optB86b-vdW gives a bilayer of GaSe-type Ga2SeTe (Te-Ga-Ga-Se from the bottom) on ZrSe2 in AbC BaaB stacking (sites lettered from the bottom, anions in capitals, strained to a common lattice) (remark: not checked against measurements; rough, as the gap is nearly or fully closed) an electrostatic potential of the top vacuum region relative to the bottom one of -1.7 mV, an ω_shear (rigid layers) of 10.6 1/cm and an ω_LBM (rigid layers) of 27.1 1/cm.
TASK predicts that missing O atom with F added, near the boundary of amorphous Al2O3 on amorphous SiO2 (2.1 Å into the amorphous Al2O3 from interface 1) (remark: one site in one model; includes a wider rearrangement of the stack; the same calculation in HSE06 missed its lab check) has a Fermi level above the amorphous Al2O3 VBM at which charge states +1 and -1 have equal formation energy of 4.20 eV.
HSE06 + one-dimensional multiphonon theory predicts that a germanium vacancy adjacent to a phosphorus atom occupying a silicon lattice site in zinc-blende Si0.5Ge0.5 [F-43m, #216] (an ordered alloy, net spin 0 μB at charge -1 and 1 μB at charge -2) (remark: the same atoms are lower as another defect; such values missed their lab check badly, and real capture can be far faster) has a direct NMP electron capture cross section, 300 K, charge state -1 of 7.3e-17 cm², a direct NMP electron capture cross section, 150 K, charge state -1 of 3.1e-17 cm², a direct NMP electron capture cross section, 450 K, charge state -1 of 9.5e-17 cm², a direct multiphonon electron capture coefficient at room temperature for the defect in charge state -1 of 1.5e-09 cm³/s and an activation energy of the electron capture cross-section near 300 K, charge state -1 of 0.02 eV.
HSE06 gives a Si dangling bond (backed by three Si, a centre of the Pb family) with Al in place of the Si near the interface of structural model 3 of the Si(001)/SiO2 interface (0.9 Å into the Si from interface 1) (remark: one site in one model) a M_tot (spin) for charge state -1 of 1 Bohr magnetons, a d_min of the Al atom (bond to Si, q = -1) of 2.392 Å, an IAO-based partial atomic charge on Al at total charge -1 of -0.12 e and a largest Hirshfeld-projected spin on any one atom, an Al atom, charge state -1 of 0.51 Bohr magnetons.
r²SCAN on HSE06 geometries gives hydrogen at an interstitial site adjacent to a lanthanum atom occupying a zirconium lattice site in ordered Hf0.5Zr0.5O2 [Pc, #7] (polar orthorhombic phase, Hf and Zr in alternate (001) planes, charge +1, spin 1/2, about C1 symmetry, nucleus: O with 1 Zr at 2.13 Å, 2 Hf at 2.15 to 2.24 Å and 1 La at 2.46 Å, 4.68 Å from the atom with the most spin) (remark: a lower, rearranged state exists; in a test radical the isotropic part was over 25% off the all-electron value) an isotropic ¹⁷O hyperfine constant A_iso of -4.63 MHz and an axial component of the ¹⁷O hyperfine tensor, (A∥ − A_iso)/2 of -3.90 MHz.
r²SCAN+rVV10//rev-vdW-DF2 gives CH2OH* dissociating to CHOH* + H* on Al/Cu-terminated θ-CuAl2(101) (remark: the same calculation in rev-vdW-DF2 missed its lab check) an E_a from the adsorbed reactant of 1.29 eV.
r2SCAN predicts that polar orthorhombic (Pca21) HfO2 with Lu on 6.25% of the cation sites and compensating vacancies on 1.56% of the O sites (clamped to the polar phase's (111) plane at +2% biaxial strain, in its own lowest orientation, one quasi-random Hf30Lu2O63 cell) (remark: not checked against measurements) has a theoretical band gap (counting any defect levels) of 3.99 eV.
r²SCAN+rVV10 with HSE06 band edges predicts that interstitial Cu in Mg3CdTe4 [P-43m] (an ordered alloy) (remark: a lower state may be missing) has a zero-phonon line for hole capture in charge state -1 of 2.20 eV, a lattice relaxation energy for hole capture by the -1 charge state of 0.39 eV and a full width at half maximum of the emission band at room temperature for hole capture at charge -1 of 0.34 eV.
PBEsol predicts that V impurity at the Σ5 (310)[001] symmetric tilt grain boundary in face-centered cubic Cu (one solute atom per 0.81 nm²) (remark: the same calculation in r2SCAN missed its lab check) has a minimum segregation energy over all sites, relative to a substitutional site in bulk Cu (negative if bound) of -0.52 eV.
HSE06 predicts that a silicon atom occupying a gallium lattice site adjacent to an oxygen atom occupying an arsenic lattice site in GaAs (gallium(III) arsenide) (in its lowest form at each charge) has a ΔE_f (q = 0) at a hydrostatic volume change ΔV/V_0 = -1.5% of -157 meV, a ΔE_f (q = 0) at a hydrostatic volume change ΔV/V_0 = +1.5% of 143 meV, a formation energy shift for q = 0 under -2% in-plane biaxial strain on (001), energetically preferred orientation of -626 meV, a formation energy shift for q = 0 under +2% in-plane biaxial strain on (001), energetically preferred orientation of 39 meV, a formation enthalpy change of the defect in charge state 0 with uniaxial loading along [110] to -1% strain, preferred orientation of -164 meV and a formation enthalpy change of the defect in charge state 0 with uniaxial loading along [110] to +1% strain, preferred orientation of -9 meV.
ωB97X-D3(BJ) gives gaseous Mo((CH3)3CNH)((CH3)3CN)(N(CH3)2)2(CH3O) a dipole moment μ of 2.96 D.
PBEsol gives the band of the symmetric Si-H stretch of SiH2 bonded to Cl and O (one mode per cell) at the reacting site after the step O-SiMe3* + SiH2Cl2 → O-SiH2Cl* + SiMe3Cl (earlier: SiMe3(NMe2) binds at O-H and loses NMe2 as HNMe2) on α-cristobalite SiO2(101) with 4.9 single silanols per nm² (1.6 nm² cell) (remark: such values missed their lab check in r2SCAN+rVV10; the product may have lower forms) a band position (harmonic approximation) of 2187 1/cm.
TASK on r²SCAN geometries predicts that SiGe (space group F-43m) doped with V to 1.5×10²¹ cm⁻³ (6.25% substitution of Ge) (ordered alloy, periodic array of neutral dopants, at the undoped r2SCAN lattice, no spin-orbit coupling) (remark: not checked against measurements) has a theoretical mean in-gap impurity-band position ⟨E_IB⟩ − E_VBM (majority spin) of 1.16 eV, a theoretical low-energy edge of the spin-majority impurity band (IB) in the forbidden gap, measured from the VB top of 1.01 eV, a theoretical upper edge of the majority-spin impurity band in the gap, measured from the valence band maximum of 1.59 eV, an occupancy of the majority-spin in-gap impurity band of 0.0 %, a V character of the majority-spin in-gap impurity band of 58 % and a proportion of the impurity-induced majority-spin gap states on the vanadium atom's nearest neighbours of 10 %.
RPBE ΔSCF on r²SCAN+rVV10 geometries predicts that a Cl atom (in Cl3OW; bonded to W) of reacted WOCl4 (split into Cl3OW (on Mo) and Cl (on Mo)) on bare Mo(110) surface (coverage 0.89 per nm²) (remark: not checked against measurements; other products may be lower) has a BE(Cl 2p3/2) + Φ(adsorbate-free surface) − BE(Cl 2p3/2, Cl bonded to W in WOCl4 gas) of -2.86 eV.
a mean-field microkinetic model on RPBE//rev-vdW-DF2 (worse than guessing on published processes) predicts that plasma-free ALD of Rh metal on Rh(100) with [RhCl(PF3)2]2 and O2 (doses: 10 Pa for 2 s then 100 Pa for 10 s, with 5 s purges) (remark: this model missed its lab check; saturation is unsure, as dense layers rebuild the surface) has a lower limit of the ALD temperature window (scanned from 50 to 400 °C) of 275 °C.
HSE06 on r²SCAN geometries gives an O atom (bonded to 4 In; 3.32 Å from the defect) at an O vacancy holding one H (charge +1; as H on metal; the missing O was bonded to 4 In; nearest metals In at 2.2 Å, In at 2.3 Å, In at 2.3 Å, In at 2.6 Å and In at 3.9 Å) in amorphous In2O3 (remark: such values missed their lab check; a learned potential made the glass) a ¹⁷O quadrupolar coupling constant C_Q of 2.19 MHz.
harmonic transition-state theory on rev-vdW-DF2 gives AlH(CH3)2* → AlH(CH3)* + CH3* over RhAl(110) terminated by Al and Rh, PF3 precoverage 3.0 nm⁻² (1.01 nm² cell) (remark: this method missed its lab check on clean surfaces' barriers; the layer rearranges into a higher form than its reference, and a lower one may exist) a log10 of the forward rate constant in s⁻¹ at 200 °C of 9.8, a log10 of the forward rate constant in s⁻¹ at 300 °C of 10.3, a log10 of the forward rate constant in s⁻¹ at 400 °C of 10.7 and a common logarithm of the reaction probability per surface collision from the gas phase at 300 °C, layer blocking not included of 0.0.
ωB97M-V/C-PCM//B3LYP-D4 predicts that HF-mediated Ta–O bond scission in the Ta2O5 model cluster TaO(OH)2-OTaO(OH)2 in water (no further explicit waters, etchant at 1 mol/L, a path on which the metal first binds the new group) (remark: this method missed its lab check; the metal has fewer neighbors than in many solids, so may react far more easily than its film; the metal may hold too few waters; ωB97M-V's barriers on metals are below measured ones; forms with a further bridge, which can be much lower, were left out) has a ΔG‡(25 °C, largest rise from reactants or any earlier minimum) of 87.0 kJ/mol and a log10 of the Eyring rate constant per bond (s⁻¹) at 25 °C and 1 M etchant of -2.5.
r²SCAN+rVV10 with HSE06 band edges + a hydrogenic model with r²SCAN's band mass predicts that copper at an interstitial site in CdTe (cadmium telluride) (remark: a lower state may be missing; spin-orbit coupling matters here, and is left out; less sure for a partly filled d or f shell) has an E(+/0) - E_VBM of 1.56 eV and an E_CBM - E(+/0) of 0.01 eV.
r²SCAN on r²SCAN+rVV10 geometries predicts that the reaction Si-Si + HCl → Si-Cl + H-Si of one molecule with one Si-Si bond in hydrogenated amorphous silicon, with 10% H (modelled as H12Si108) (at one 2.33 Å bond picked for a low transition state, with the attacked Si bonded to 4 Si, and the leaving Si to 4 Si at angles of 89°, 111° and 134° to the bond) (remark: not checked against measurements; a learned potential made the glass; some cells of the glass have a lower form) has an insertion energy of the intact molecule from the gas phase to a site beside the bond in the empty glass of -0.11 eV.
B2GP-PLYP-D3(BJ)//ωB97X-D3(BJ) predicts that the gas-phase dissociative electron attachment e⁻ + La(NH2)(NEtMe)2 → La(NEtMe)2⁻ + NH2 (remark: not checked against measurements) has a reaction threshold energy from thermochemistry at 0 K of 3.44 eV.
r2SCAN predicts that wurtzite GaN with Be on 12.5% of the cation sites and Ti on 12.5% of the cation sites (stress-free, one quasi-random Ga36Be6Ti6N48 cell, uniform polarization reversal through the layered hexagonal structure) (remark: not checked against measurements) has a switching barrier E_b of 343.0 meV per formula unit, an energy of the polarization-reversed state with respect to the starting state, for a fixed dopant arrangement of 0.9 meV per formula unit and a ½ΔP on switching, c-axis component of 133.6 μC/cm².
r²SCAN ΔSCF on HSE06 geometries gives an O atom (bonded to 2 Al at 1.82 to 1.83 Å and 1 Ga at 1.95 Å; 2.5 Å from the defect's centre; 1.0 Å into the amorphous Al2O3 from the interface at the Ga face (0001) of Al0.25Ga0.75N) at an O vacancy (charge +1; spin moment 1 μB; 3.0 Å into the amorphous Al2O3 from the interface at the Ga face (0001) of Al0.25Ga0.75N) in a stack of (0001) Al0.25Ga0.75N capped with Al2O3 (remark: atoms' shifts narrowly missed their lab check; one small model of the interface; the glass has partly ordered; the mean of any spin-split line) an O 1s binding energy shift with respect to the same atom without the defect of 0.48 eV.
r2SCAN gives Sb replacing Si at the (114)[1-10] STGB in C11b WSi2 (substituting for Si 2.6 Å from the boundary plane, one solute atom per 0.82 nm²) (remark: not checked against measurements) a ΔE_seg from a substitutional site in bulk WSi2 (negative = attractive) of -0.18 eV.